Simulation summary

Compound & Symmetry & experimental value & Method & Remark & Result \\
\hline
SOCl$_3$ & P1, triclinic & - & r2SCAN+D4 & - & volume per atom 26 A^3/atom \\
Li$_3$(CN$_2$)(OCN) & P3m1, trigonal & - & HSE06 & - & calculated E$_g$ (direct) 4.10 eV \\
Zr$_2$FeNiSb$_2$ & I$\bar{4}$2d, tetragonal & - & r2SCAN+rVV10 & - & net magnetic moment μ 0.0 μ_B/atom \\
As$_2$SeS$_2$ & Cmc2$_1$, orthorhombic & - & vdW-DF3-opt2 & - & net magnetic moment μ 0.0 μ_B/atom \\
calcium bromide iodide (CaIBr) & I4/m, tetragonal & - & r²SCAN & - & calculated E$_g$ (direct) 4.67 eV \\
TlPrTe$_2$ & R$\bar{3}$m, rhombohedral & - & PBE & - & volume per atom 38 A^3/atom \\
Mn$_4$Al$_5$Cr$_3$O$_{16}$ & P2/m, monoclinic & - & r2SCAN+U & - & ρ 4.46 g cm⁻³; energy above the lowest-energy combination of other phases 0 meV per atom \\
thorium dodecaboride (ThB$_{12}$) & Fm$\bar{3}$m, cubic & - & PBE & - & net magnetic moment μ 0.0 μ_B/atom \\
Na$_{11}$Pt$_2$Au$_7$ & Cm, monoclinic & - & PBEsol & - & volume per atom 21 A^3/atom \\
Ti$_2$CCl$_2$ MXene & - & - & rev-vdW-DF2 & - & net magnetic moment μ 0.0 μ_B/atom \\
Fe$_2$Cr$_3$S$_6$ & P31m, trigonal & - & PBE & - & ΔH$_f$ -0.5 eV/atom \\
iron(II) oxide (FeO) & P4/nmm, tetragonal & FeO (Fm-3m): density = 5900 kg/m³ (293 K) & r²SCAN & - & ρ 6.21 g cm⁻³; electronic density of states at the Fermi level N(E$_F$) 0.418 per eV per atom \\
LiZn$_4$N$_3$ & Imm2, orthorhombic & - & r²SCAN & - & volume per atom 11 A^3/atom \\
MgCo3B2 & P6/mmm & - & r²SCAN & - & volume per atom 10 A^3/atom \\
Ba3VO3(BO3) & P21 & - & r2SCAN+U & - & volume per atom 17 A^3/atom \\
calcium bromide chloride (CaBrCl) & Pnma, orthorhombic & - & r2SCAN+rVV10 & - & net magnetic moment μ 0.0 μ_B/atom \\
Fe$_5$AsS$_4$ & P4/n, tetragonal & - & r2SCAN+rVV10 & - & site magnetic moment (max.) 2.88 Bohr magnetons; spontaneous magnetization 0.00 T \\
tetragonal OsInMnO6 & P-42_1m & - & r²SCAN & - & site magnetic moment (max.) 2.43 Bohr magnetons; spontaneous magnetization 0.00 T; ferromagnetic stabilization energy relative to the lowest competing magnetic order -107.2 meV per magnetic atom \\
SmIr$_2$Si$_2$ & I4/mmm, tetragonal & - & PBE & 4f moments left out & net magnetic moment μ 0.0 μ_B/atom \\
Cs2MnP2 & Ibam & - & r²SCAN & - & ΔH$_f$ -0.5 eV/atom \\
MgHfF6 & R-3 & - & HSE06 & - & calculated energy gap 9.9 eV \\
BaGdThAs$_3$ & P3m1, trigonal & - & r2SCAN+rVV10 & - & ρ 7.05 g cm⁻³; energy above the lowest-energy combination of other phases 42 meV per atom; atomization energy per atom 5.28 eV/atom \\
NiTiCl$_6$ & R$\bar{3}$, rhombohedral & - & r2SCAN+U & - & volume per atom 21 A^3/atom \\
Mg$_2$GaO$_2$(BO$_3$) & P2/m, monoclinic & - & r²SCAN & - & net magnetic moment μ 0.0 μ_B/atom \\